First-principles data

[r2SCAN+rVV10] Ba₈Sb₃AsBr₄ (R3̄m, rhombohedral): electrons per atom (filled shells, As 4s) = 1.8, band centre from the valence band top (filled shells, As 4s) = -8.55 eV, electrons per atom (filled shells, As 4p) = 5.0, band centre from the valence band top (filled shells, As 4p) = -0.57 eV, electrons per atom (filled shells, Br 4p) = 5.8, band centre from the valence band top (filled shells, Br 4p) = -4.38 eV
[r2SCAN] MnTa₂Te₄ (C2/m, monoclinic): electrons per atom (filled shells, Te 5p) = 4.4, band centre from the Fermi level (filled shells, Te 5p) = -3.54 eV
[r2SCAN] LaPtGe3 (I4mm): electrons per atom (filled shells, Ge 4s) = 1.4, band centre from the Fermi level (filled shells, Ge 4s) = -8.80 eV, electrons per atom (filled shells, Ge 4p) = 2.7, band centre from the Fermi level (filled shells, Ge 4p) = -3.81 eV
[r2SCAN] La₂NiCu₃Sn₄ (P4̄m2, tetragonal): electrons per atom (filled shells, Cu 3d) = 9.7, band centre from the Fermi level (filled shells, Cu 3d) = -3.38 eV, electrons per atom (filled shells, Sn 5s) = 1.4, band centre from the Fermi level (filled shells, Sn 5s) = -7.63 eV, electrons per atom (filled shells, Sn 5p) = 3.0, band centre from the Fermi level (filled shells, Sn 5p) = -2.89 eV
[r2SCAN] Zr2Rh2BiSb (Pm): electrons per atom (filled shells, Zr 4d) = 2.9, band centre from the valence band top (filled shells, Zr 4d) = -2.11 eV, electrons per atom (filled shells, Rh 4d) = 8.4, band centre from the valence band top (filled shells, Rh 4d) = -2.68 eV, electrons per atom (filled shells, Bi 6s) = 1.6, band centre from the valence band top (filled shells, Bi 6s) = -11.43 eV
[r2SCAN] CaCu₂Ge₂ (P4/nmm, tetragonal): electrons per atom (filled shells, Cu 3d) = 9.7, band centre from the Fermi level (filled shells, Cu 3d) = -3.46 eV, electrons per atom (filled shells, Ge 4s) = 1.6, band centre from the Fermi level (filled shells, Ge 4s) = -8.60 eV, electrons per atom (filled shells, Ge 4p) = 3.4, band centre from the Fermi level (filled shells, Ge 4p) = -3.04 eV
[r2SCAN] La₂CoNi₃P₄ (P4̄m2, tetragonal): electrons per atom (filled shells, La 5d) = 2.4, electrons per atom (filled shells, La 4f) = 0.2, band centre from the Fermi level (filled shells, La 4f) = -2.15 eV, electrons per atom (filled shells, Co 3d) = 7.8, band centre from the Fermi level (filled shells, Co 3d) = -2.23 eV, electrons per atom (filled shells, Ni 3d) = 8.8
[r2SCAN] Ti₁₂SnBi₃ (Pmmm, orthorhombic): electrons per atom (filled shells, Bi 6s) = 1.6, band centre from the Fermi level (filled shells, Bi 6s) = -12.13 eV, electrons per atom (filled shells, Bi 6p) = 3.8, band centre from the Fermi level (filled shells, Bi 6p) = -3.99 eV
[r2SCAN] Zr₂Ag₃Al₂ (Cmmm, orthorhombic): electrons per atom (filled shells, Zr 4d) = 3.2, band centre from the Fermi level (filled shells, Zr 4d) = -2.09 eV, electrons per atom (filled shells, Ag 4d) = 9.8, band centre from the Fermi level (filled shells, Ag 4d) = -4.85 eV, electrons per atom (filled shells, Al 3p) = 2.3, band centre from the Fermi level (filled shells, Al 3p) = -3.30 eV
[r2SCAN+U] BaSrCaFeO₆ (F4̄3m, cubic): electrons per atom (filled shells, Ba 5p) = 5.9, band centre from the Fermi level (filled shells, Ba 5p) = -10.42 eV, electrons per atom (filled shells, Fe 3d) = 5.6, band centre from the Fermi level (filled shells, Fe 3d) = -5.29 eV, electrons per atom (filled shells, O 2p) = 5.1, band centre from the Fermi level (filled shells, O 2p) = -1.97 eV
[r2SCAN] La₂CrGa₆ (Fm3̄m, cubic): electrons per atom (filled shells, La 5d) = 2.3, band centre from the Fermi level (filled shells, La 5d) = -2.42 eV, electrons per atom (filled shells, La 4f) = 0.2, band centre from the Fermi level (filled shells, La 4f) = -1.50 eV, electrons per atom (filled shells, Cr 3d) = 5.0, band centre from the Fermi level (filled shells, Cr 3d) = -1.78 eV
[r2SCAN+rVV10] K2USnSe4 (P2/m): electrons per atom (filled shells, K 3p) = 6.0, band centre from the valence band top (filled shells, K 3p) = -14.17 eV, electrons per atom (filled shells, U 6d) = 2.3, electrons per atom (filled shells, U 5f) = 2.9, band centre from the valence band top (filled shells, U 5f) = -0.79 eV, electrons per atom (filled shells, Sn 5s) = 1.9